{"formula": "HfO2 in the centrosymmetric orthorhombic Pbcn structure with aluminum and titanium substituting for 12.5% and 6.25% of the cations, respectively, and charge-balancing vacancies at 3.12% of the oxygen positions", "case": "no applied stress, one SQS realization with cell contents Hf26Al4Ti2O62", "xc": "DFT-PBEsol", "remark": "not checked against measurements", "shortest axis of the pseudocubic unit cell [Å]": 4.859, "middle pseudocubic lattice parameter [Å]": 5.130, "longest pseudocubic lattice constant [Å]": 5.599}
{"formula": "P42/nmc-phase HfO2 with 6.25% Al and 6.25% Y cation substitution, compensated by vacancies on 3.12% of the O sites", "case": "no applied stress, one SQS realization with cell contents Hf28Al2Y2O62", "xc": "DFT-PBEsol", "remark": "not checked against measurements; the tetragonal cell is distorted, and is tetragonal only on average", "shortest axis of the pseudocubic unit cell [Å]": 5.075, "middle pseudocubic lattice parameter [Å]": 5.080, "longest pseudocubic lattice constant [Å]": 5.128}
{"formula": "antipolar orthorhombic (Pbca) ZrO2 with Ge on 3.12% of the cation sites and uncompensated vacancies on 1.56% of the O sites", "case": "stress-free, one quasi-random Zr31GeO63 cell", "xc": "DFT (LDA)", "remark": "not checked against measurements", "shortest axis of the pseudocubic unit cell [Å]": 4.982, "middle pseudocubic lattice parameter [Å]": 5.045, "longest pseudocubic lattice constant [Å]": 5.216}
{"formula": "antipolar orthorhombic (Pbca) ZrO2 with Y on 12.5% of the cation sites, Si on 6.25% of the cation sites and compensating vacancies on 3.12% of the O sites", "case": "stress-free, one quasi-random Zr26Y4Si2O62 cell", "xc": "DFT-PBEsol", "remark": "not checked against measurements", "shortest axis of the pseudocubic unit cell [Å]": 5.066, "middle pseudocubic lattice parameter [Å]": 5.112, "longest pseudocubic lattice constant [Å]": 5.239}
{"formula": "monoclinic HfO2 (P21/c) missing 3.12% of its O atoms, with the resulting vacancies uncompensated", "case": "Hf32O62 supercell in its lowest-energy orientation, clamped to the +2% biaxially strained (001) plane of the polar phase", "xc": "DFT-r2SCAN", "remark": "not checked against measurements", "shortest axis of the pseudocubic unit cell [Å]": 5.121, "middle pseudocubic lattice parameter [Å]": 5.128, "longest pseudocubic lattice constant [Å]": 5.350}
{"formula": "monoclinic (P21/c) Hf0.5Zr0.5O2 with Al on 6.25% of the cation sites, compensating vacancies on 1.56% of the O sites and uncompensated vacancies on 1.56% of the O sites", "case": "stress-free, one quasi-random Hf15Zr15Al2O62 cell", "xc": "DFT (LDA)", "remark": "not checked against measurements", "shortest axis of the pseudocubic unit cell [Å]": 5.049, "middle pseudocubic lattice parameter [Å]": 5.123, "longest pseudocubic lattice constant [Å]": 5.207}
{"formula": "P42/nmc-phase Hf0.5Zr0.5O2 with 12.5% Gd and 6.25% Si cation substitution, compensated by vacancies on 3.12% of the O sites", "case": "no applied stress, one SQS realization with cell contents Hf13Zr13Gd4Si2O62", "xc": "DFT (LDA)", "remark": "not checked against measurements; the tetragonal cell is distorted, and is tetragonal only on average", "shortest axis of the pseudocubic unit cell [Å]": 5.033, "middle pseudocubic lattice parameter [Å]": 5.079, "longest pseudocubic lattice constant [Å]": 5.095}
{"formula": "Ce-doped orthorhombic Pbcn HfO2 with 6.25% of cation sites doped", "case": "coherent with the (111) plane of the polar phase at +1% biaxial strain, in its own most stable orientation, one SQS supercell (Hf30Ce2O64)", "xc": "DFT-r2SCAN", "remark": "not checked against measurements", "shortest axis of the pseudocubic unit cell [Å]": 5.029, "middle pseudocubic lattice parameter [Å]": 5.214, "longest pseudocubic lattice constant [Å]": 5.524}
{"formula": "O-deficient, Ba-doped monoclinic HfO2 (P21/c), 3.12% of cation sites holding Ba and 1.56% of O sites empty for charge neutrality", "case": "coherent with the (111) plane of the polar phase at 0% biaxial strain, in its own most stable orientation, one SQS supercell (Hf31BaO63)", "xc": "r²SCAN+rVV10", "remark": "not checked against measurements; the monoclinic phase is strongly distorted", "shortest axis of the pseudocubic unit cell [Å]": 5.073, "middle pseudocubic lattice parameter [Å]": 5.159, "longest pseudocubic lattice constant [Å]": 5.410}
{"formula": "antipolar orthorhombic (Pbca) ZrO2 with Sn on 18.8% of the cation sites", "case": "stress-free, one quasi-random Zr26Sn6O64 cell", "xc": "DFT-r2SCAN", "remark": "not checked against measurements", "shortest axis of the pseudocubic unit cell [Å]": 5.039, "middle pseudocubic lattice parameter [Å]": 5.092, "longest pseudocubic lattice constant [Å]": 5.254}
{"formula": "tetragonal ZrO2 (P42/nmc) with cation sites 6.25% occupied by Mo and 3.12% vacant as charge compensation", "case": "no applied stress, one SQS realization with cell contents Zr29Mo2O64", "xc": "DFT-r2SCAN", "remark": "not checked against measurements", "shortest axis of the pseudocubic unit cell [Å]": 5.092, "middle pseudocubic lattice parameter [Å]": 5.110, "longest pseudocubic lattice constant [Å]": 5.240}
{"formula": "antipolar orthorhombic (Pbca) ZrO2 with Al on 6.25% of the cation sites, Y on 6.25% of the cation sites and compensating vacancies on 3.12% of the O sites", "case": "stress-free, one quasi-random Zr28Al2Y2O62 cell", "xc": "r²SCAN+rVV10", "remark": "not checked against measurements", "shortest axis of the pseudocubic unit cell [Å]": 5.057, "middle pseudocubic lattice parameter [Å]": 5.085, "longest pseudocubic lattice constant [Å]": 5.221}
{"formula": "monoclinic (P21/c) ZrO2 with Ca on 3.12% of the cation sites and Nb on 6.25% of the cation sites", "case": "stress-free, one quasi-random Zr29Nb2CaO64 cell", "xc": "r²SCAN+rVV10", "remark": "not checked against measurements", "shortest axis of the pseudocubic unit cell [Å]": 5.122, "middle pseudocubic lattice parameter [Å]": 5.231, "longest pseudocubic lattice constant [Å]": 5.282}
{"formula": "monoclinic (P21/c) ZrO2 where La occupies 6.25% of the cation sites and H occupies 3.12% of the anion sites", "case": "no applied stress, one SQS realization with cell contents Zr30La2O62H2", "xc": "DFT-HSE06", "remark": "not checked against measurements", "shortest axis of the pseudocubic unit cell [Å]": 5.179, "middle pseudocubic lattice parameter [Å]": 5.228, "longest pseudocubic lattice constant [Å]": 5.342}
{"formula": "Hf0.25Zr0.75O2 in the antipolar orthorhombic phase, space group Pbca (No. 61)", "case": "no applied stress, one SQS realization with cell contents Zr24Hf8O64", "xc": "DFT-r2SCAN", "shortest axis of the pseudocubic unit cell [Å]": 5.035, "middle pseudocubic lattice parameter [Å]": 5.089, "longest pseudocubic lattice constant [Å]": 5.260}
{"formula": "O-deficient, Lu-doped monoclinic ZrO2 (P21/c), 6.25% of cation sites holding Lu and 1.56% of O sites empty for charge neutrality", "case": "coherent with the (001) plane of the polar phase at 0% biaxial strain, in its own most stable orientation, one SQS supercell (Zr30Lu2O63)", "xc": "DFT-r2SCAN", "remark": "not checked against measurements", "shortest axis of the pseudocubic unit cell [Å]": 5.082, "middle pseudocubic lattice parameter [Å]": 5.289, "longest pseudocubic lattice constant [Å]": 5.323}
{"formula": "P42/nmc-phase ZrO2 whose cation sites are 6.25% Al and whose O sites are 1.56% vacant, the vacancies compensating the dopant", "case": "coherent with the (111) plane of the polar phase at -3% biaxial strain, in its own most stable orientation, one SQS supercell (Zr30Al2O63)", "xc": "DFT-PBEsol", "remark": "not checked against measurements", "shortest axis of the pseudocubic unit cell [Å]": 5.045, "middle pseudocubic lattice parameter [Å]": 5.054, "longest pseudocubic lattice constant [Å]": 5.215}
{"formula": "ZrO2 in the tetragonal P42/nmc phase", "case": "in-plane cell vectors of the polar phase's (001) plane scaled by -1% biaxial strain, own orientation of lowest energy", "xc": "DFT-r2SCAN", "remark": "not checked against measurements", "shortest axis of the pseudocubic unit cell [Å]": 5.021, "middle pseudocubic lattice parameter [Å]": 5.112, "longest pseudocubic lattice constant [Å]": 5.233}
{"formula": "Hf0.5Zr0.5O2 in the non-polar Pbcn phase with Mo substituting on 12.5% of cation sites and cation vacancies on 6.25% of cation sites compensating the charge", "case": "no applied stress, one SQS realization with cell contents Zr14Hf12Mo4O64", "xc": "r²SCAN+rVV10", "remark": "not checked against measurements", "shortest axis of the pseudocubic unit cell [Å]": 4.991, "middle pseudocubic lattice parameter [Å]": 5.104, "longest pseudocubic lattice constant [Å]": 5.414}
{"formula": "P42/nmc-phase ZrO2 whose cation sites are 3.12% Ni and whose O sites are 1.56% vacant, the vacancies compensating the dopant", "case": "no applied stress, one SQS realization with cell contents Zr31NiO63", "xc": "DFT-r2SCAN", "remark": "not checked against measurements", "shortest axis of the pseudocubic unit cell [Å]": 5.089, "middle pseudocubic lattice parameter [Å]": 5.089, "longest pseudocubic lattice constant [Å]": 5.209}
{"formula": "P42/nmc-phase HfO2 with 12.5% Y and 6.25% Ge cation substitution, compensated by vacancies on 3.12% of the O sites", "case": "no applied stress, one SQS realization with cell contents Hf26Y4Ge2O62", "xc": "DFT-r2SCAN", "remark": "not checked against measurements; the tetragonal cell is distorted, and is tetragonal only on average", "shortest axis of the pseudocubic unit cell [Å]": 5.093, "middle pseudocubic lattice parameter [Å]": 5.125, "longest pseudocubic lattice constant [Å]": 5.137}
{"formula": "monoclinic (P21/c) HfO2", "case": "clamped to the polar phase's (001) plane at -3% biaxial strain, in its own lowest orientation", "xc": "DFT-r2SCAN", "remark": "not checked against measurements", "shortest axis of the pseudocubic unit cell [Å]": 4.879, "middle pseudocubic lattice parameter [Å]": 5.089, "longest pseudocubic lattice constant [Å]": 5.412}
{"formula": "In:ZrO2 in the antipolar Pbca phase, 12.5 cation% In, with compensating V_O on 3.12% of O sites", "case": "no applied stress, one SQS realization with cell contents Zr28In4O62", "xc": "r²SCAN+rVV10", "remark": "not checked against measurements", "shortest axis of the pseudocubic unit cell [Å]": 5.057, "middle pseudocubic lattice parameter [Å]": 5.110, "longest pseudocubic lattice constant [Å]": 5.256}
{"formula": "polar Pca2₁ phase of Hf0.5Zr0.5O2 with 6.25 cat.% Al and compensating vacancies on 1.56% of O sites", "case": "coherent with the (001) plane of the polar phase at -1% biaxial strain, in its own most stable orientation, one SQS supercell (Hf15Zr15Al2O63)", "xc": "r²SCAN+rVV10", "remark": "not checked against measurements", "shortest axis of the pseudocubic unit cell [Å]": 4.969, "middle pseudocubic lattice parameter [Å]": 5.081, "longest pseudocubic lattice constant [Å]": 5.188}